Calculated properties

Formula, System, Functional, Remark, Result
Si(100)-(2×1) passivated with one Cl per dimer atom (two per dimer), "etch step (*Si)2(*SiCl)GeCl + HCl(g) → (*Si)(*SiCl)GeCl2 + *SiH (HCl breaking the Ge-Si back bond; Ge in place of the reacting Si atom), 1.18 nm² slab cell", HSE06-D3(BJ)//r2SCAN+rVV10, r2SCAN+rVV10 missed its lab check on barriers; a lower path may exist, "activation energy Ea, referenced to the adsorbed state 1.77 eV; transition-state energy vs. reactants at infinite separation 1.59 eV; reverse barrier 1.08 eV; largest cumulative energy rise between any state and a later one on the reaction pathway 1.77 eV"
α-cristobalite SiO2(101) with 4.9 F per nm², "etch step (*O)3SiF + COF2(g) → (*O)2SiF2 + *OCOF (COF2 breaking the Si-O back bond), 1.63 nm² cell", RPBE//r2SCAN+rVV10, r2SCAN+rVV10 missed its lab check on barriers, forward barrier from the adsorbed state 2.22 eV; relative TS energy (separated reactants = 0) 2.35 eV; reverse barrier 1.23 eV; overall forward barrier (maximum energy rise between any two states in reaction order) 2.35 eV
H-terminated Si(110) except at the reaction site, "reaction SiH2(g) → SiH2* (addition to dangling bonds; the Si atom bridges the two sites) at two bonded surface atoms (bare Ge and bare Ge), in-plane supercell area 1.25 nm²", r2SCAN+rVV10, this method missed its lab check on barriers; no saddle was found, reaction barrier referenced to the starting point of the path 0.00 eV
β-Si₃N₄(0001) surface terminated with 6.0 OH nm⁻² and 6.0 NH nm⁻², "reaction OH* + aniline → NHPh* + H2O, in-plane cell area 1.50 nm²", optB88-vdW//r2SCAN+rVV10, r2SCAN+rVV10 missed its lab check on barriers; the slab has a lower form, activation energy Ea referenced to the adsorbed state 2.51 eV; ETS − E(separated reactants) 1.65 eV